Calculated properties

compound & space group & case & theory & remark & mean distance to the nearest neighbour [Å] & distance between the film's outermost nuclei [Å] & shortest distance between two atoms [Å] \\
\hline
CaZnF$_4$ & Cmmm & (010)-oriented surface, 14.1 Å slab & PBEsol & - & 2.066 & 13.28 & 1.978 \\
Mn2PtNi & Pmmm & (110) surface, 6.2 Å film & LDA & doubtful & 2.263 & 4.128 & 2.053 \\